tetragonal ordered Cs0.5K0.25Rb0.25CaBi (I4mm)
functional: r2SCAN
hole effective mass (harmonic mean over directions): 3.293 m_0
Hill-averaged shear modulus G_H: 8.32 GPa
polycrystalline Young's modulus (Hill): 21.50 GPa
energy relative to the composition-weighted average of CsRbCa2Bi2 and CsKCa2Bi2 in their P4mm forms: 0.099 meV atom⁻¹
Poisson's ratio (Voigt–Reuss–Hill average): 0.291
aggregate compressional wave velocity V_P: 2.546 km/s

Pb5S2I6 (C2/m), sheet, 3 layers
functional: rVV10
hole effective mass (harmonic mean over directions): 1.316 m_0

Cs2H4AsPO8 (C2)
functional: MGGAC
remark: doubtful
hole effective mass (harmonic mean over directions): 6.545 m_0

orthorhombic Bi1 Mg2 N4 Sb1 (Pmn2_1)
functional: PBEsol
remark: doubtful
hole effective mass (harmonic mean over directions): 0.880 m_0

orthorhombic Mg2 S2 Se1 Zn1 (Cmc2_1)
functional: vdW-DF2
hole effective mass (harmonic mean over directions): 0.602 m_0

monoclinic Mg6 S1 Se5 (C2/m)
functional: optB86b-vdW
hole effective mass (harmonic mean over directions): 0.384 m_0

cubic Li1 Nb1 Os1 Sn1 (F-43m)
functional: r2SCAN+D3(BJ)-ATM+SOC
hole effective mass (harmonic mean over directions): 0.645 m_0

monoclinic Br2 Ca1 H2 O2 Pb1 (Cm)
functional: PBEsol
hole effective mass (harmonic mean over directions): 1.564 m_0
Hill-averaged shear modulus G_H: 12.89 GPa
polycrystalline Young's modulus (Hill): 34.19 GPa
Poisson's ratio (Voigt–Reuss–Hill average): 0.326
aggregate compressional wave velocity V_P: 3.110 km/s

IrRh3P8 (P1)
functional: r2SCAN
hole effective mass (harmonic mean over directions): 0.324 m_0
50th-percentile optical transition energy: 3.718 eV
energy relative to the composition-weighted average of RhP2 and IrP2 in their P21/c forms: -0.606 meV atom⁻¹

monoclinic ordered Al0.25Ga0.75O (C2)
functional: AK13
remark: doubtful
hole effective mass (harmonic mean over directions): 0.800 m_0

monoclinic ordered NaAl0.25Ga0.75PH (Cm)
functional: r2SCAN
hole effective mass (harmonic mean over directions): 0.365 m_0
energy relative to the composition-weighted average of NaAlPH and NaGaPH in their P63mc forms: 0.858 meV atom⁻¹

monoclinic ordered Hf0.4Zr0.6Se2 (C2/m)
functional: rVV10
remark: doubtful: the gap is so narrow that the bands may be inverted
hole effective mass (harmonic mean over directions): 0.416 m_0

trigonal Al5 La3 O14 Sn1 (P321)
functional: r2SCAN
hole effective mass (harmonic mean over directions): 2.900 m_0

cubic Mg4 O3 Se1 (Pm-3m)
functional: LAK
hole effective mass (harmonic mean over directions): 0.733 m_0
50th-percentile optical transition energy: 9.287 eV

zinc blende MgSe (F-43m)
functional: WC
hole effective mass (harmonic mean over directions): 0.489 m_0

tetragonal Cd2 Ga1 Li1 Se4 (I-42m)
functional: PBEsol+U
hole effective mass (harmonic mean over directions): 0.317 m_0